Calculated properties

## Sc4Pd2AgIn (space group R-3m), neutral Sc-on-In antisite, 32-atom cell, from the pure elements
r2SCAN meta-GGA results
ΔEf: 1.75 eV

## Ta3Mo5 (space group Im-3m), neutral Ta vacancy, 32-atom cell, Ta-rich
HSE06 hybrid DFT results
remark: doubtful: it includes the strain energy of another functional's geometry
ΔEf: 5.58 eV

## hexagonal Mo2STe3 (space group P-6m2), neutral vacancy on the Mo sublattice (site 2 of 3), relative to the pure elements, supercell of 36 atoms
MACE-MPA-0 (machine-learned potential) results
remark: doubtful: it includes the strain energy of another functional's geometry
ΔEf: 1.88 eV

## ZnMoO4 (space group C2/m), neutral Zn vacancy (site 2 of 2), 24-atom cell, from the pure elements
HSE06 hybrid DFT results
ΔEf: 5.50 eV

## tetragonal MgLaAgSi2 (space group I-4m2), neutral Si on the Mg site, relative to the pure elements, supercell of 25 atoms
r2SCAN meta-GGA results
ΔEf: 1.40 eV

## monoclinic K2TiS3 (space group C2/c), neutral vacancy on the S sublattice (3-fold site), relative to the pure elements, supercell of 24 atoms
HSE06 hybrid DFT results
remark: doubtful: it includes the strain energy of another functional's geometry
ΔEf: 3.41 eV

## monoclinic MgZn7O8 (space group Cm), neutral vacancy on the Zn sublattice (site 6 of 7), relative to the pure elements, supercell of 32 atoms
PET-OMat-S+D3(BJ) (machine-learned potential) results
ΔEf: 5.55 eV

## NiCu (space group P63/mmc), neutral Ni vacancy, 36-atom cell, Cu-rich
SevenNet-l3i5 (machine-learned potential) results
ΔEf: 1.22 eV

## Hf4GePN2 (space group P-6m2), neutral O interstitial, 32-atom cell, from the pure elements
HSE06 hybrid DFT results
remark: doubtful: it includes the strain energy of another functional's geometry
ΔEf: -1.94 eV

## monoclinic CaYSc2Se4 (space group P2/m), neutral vacancy on the Se sublattice (next to 1 Ca, 3 Sc and 2 Y), relative to the pure elements, supercell of 32 atoms
DFT (PBEsol) results
ΔEf: 3.92 eV

## cubic ThS2 (space group Fm-3m), neutral interstitial Th, S-rich environment, 48 atoms per supercell
DFT-LDA results
remark: doubtful: it includes the strain energy of another functional's geometry
ΔEf: 4.96 eV

## TaMo3SSe7 (space group P3m1), neutral S interstitial, 36-atom cell, from the pure elements
optB88-vdW results
remark: doubtful: it includes the strain energy of another functional's geometry
ΔEf: 1.51 eV

## orthorhombic SrScAgSSe2 (space group Cmcm), neutral Li interstitial, relative to the pure elements, supercell of 36 atoms
PET-OMAD-S (machine-learned potential) results
ΔEf: -0.35 eV

## orthorhombic Zn3STe2 (space group C222), neutral interstitial Zn, relative to the pure elements, supercell of 24 atoms
PET-OMat-S (machine-learned potential) results
ΔEf: 1.67 eV

## Y2Pt3AuAl4 (space group P-4m2), neutral Au interstitial, 30-atom cell, from the pure elements
HSE06 hybrid DFT results
remark: doubtful: it includes the strain energy of another functional's geometry
ΔEf: 1.43 eV

## tetragonal HfCoIn5 (space group P4/mmm), neutral vacancy on the Co sublattice, relative to the pure elements, supercell of 28 atoms
HSE06 hybrid DFT results
remark: doubtful: it includes the strain energy of another functional's geometry
ΔEf: -0.31 eV

## tetragonal MgLa2InN (space group P4/mmm), neutral vacancy on the Mg sublattice, relative to the pure elements, supercell of 30 atoms
r2SCAN meta-GGA results
ΔEf: 1.20 eV

## orthorhombic Ga6AlAsSb6 (space group Imm2), neutral Al on the Sb site (site 2 of 3), relative to the pure elements, supercell of 28 atoms
r²SCAN+D4 results
remark: doubtful: it includes the strain energy of another functional's geometry
ΔEf: 1.75 eV

## monoclinic Ga5P4Sb (space group Cm), neutral vacancy on the Ga sublattice (site 5 of 5), relative to the pure elements, supercell of 30 atoms
HSE06 hybrid DFT results
remark: doubtful: it includes the strain energy of another functional's geometry
ΔEf: 4.78 eV

## tetragonal MgZnO2 (space group P-421m), neutral Mg on the Zn site (site 1 of 2), relative to the pure elements, supercell of 32 atoms
DFT-LDA results
remark: doubtful: it includes the strain energy of another functional's geometry
ΔEf: -2.08 eV

## CaScCuS2Te (space group Cmcm), neutral Ca vacancy, 36-atom cell, from the pure elements
GAM results
remark: doubtful: it includes the strain energy of another functional's geometry
ΔEf: 2.47 eV

## orthorhombic FePd2Ni5 (space group Pbam), neutral Fe on the Ni site (site 3 of 3), relative to the pure elements, supercell of 32 atoms
r2SCAN meta-GGA results
ΔEf: -0.11 eV

## cubic Sr3MgP (space group Pm-3m), neutral vacancy on the Mg sublattice, relative to the pure elements, supercell of 40 atoms
r2SCAN meta-GGA results
remark: doubtful
ΔEf: 0.33 eV

## rhombohedral TiTaCN (space group R3m), neutral vacancy on the C sublattice, relative to the pure elements, supercell of 28 atoms
vdW-DF-cx results
remark: doubtful: it includes the strain energy of another functional's geometry
ΔEf: 1.59 eV